First-principles data

| Compound | Symmetry | Case | Functional | Remark | Result |
|---|---|---|---|---|---|
| a 4-atom Cu cluster on α-cristobalite SiO2(101) with 4.9 NH2 per nm² | - | lowest form found, unreacted with the surface | HSE06+D3(BJ)//r²SCAN+rVV10 | the same calculation in r2SCAN+rVV10 missed its lab check; may include a change of the surface itself; the surface is metastable, as it has a lower form; the flat form isn't level | binding energy per atom against isolated adatoms (positive if bound) 1.20 eV; binding energy per atom against free atoms (positive if bound) 1.92 eV; energy to split into adsorbed clusters of 2 and 2 atoms 0.89 eV |
| CaF2-type cobalt disilicide | - | - | r²SCAN | not checked against measurements | ballistic conductance per area (across the (001) plane) 0.790 ×10¹⁵ S/m²; ballistic conductance per area (across the (110) plane) 0.799 ×10¹⁵ S/m²; ballistic conductance per area (across the (111) plane) 0.826 ×10¹⁵ S/m²; ballistic conductance per area (mean over all planes) 0.804 ×10¹⁵ S/m² |
| bare W(110) | - | reaction HfCl4 → HfCl4* (between the inhibitors) at a full inhibitor layer of (dimethylamino)trimethylsilane (bound by SiMe3(NMe2) → SiC5H14N* + ½ H2; 2.0 per nm²), 1.48 nm² cell, gas at 10 Pa | transition-state theory on rev-vdW-DF2//r²SCAN+rVV10 | not checked against measurements; from a constrained structure, not a true saddle; the inhibitors move aside, over an unknown barrier; the top may be a constrained point on the way into the layer; with estimated vibrations | log10 of the net rate per site in s⁻¹, ignoring competing reactions (150 °C) -3.5; log10 of the net rate per site in s⁻¹, ignoring competing reactions (250 °C) -2.9; log10 of the net rate per site in s⁻¹, ignoring competing reactions (350 °C) -3.1 |
| wurtzite gallium(III) nitride | P63mc | tungsten atom occupying a gallium lattice site, q = +3 | r²SCAN | such values missed their lab check | initial-state N 1s binding-energy shift from the perfect crystal (mean over 3 atoms 1.9 Å from the defect's centre, the lower in value of 2 sorts there) 2.26 eV; initial-state N 1s binding-energy shift from the perfect crystal (one atom 1.9 Å from the defect's centre, the higher in value of 2 sorts there) 2.35 eV; initial-state N 1s binding-energy shift from the perfect crystal (one atom 3.2 Å from the defect's centre) 1.27 eV |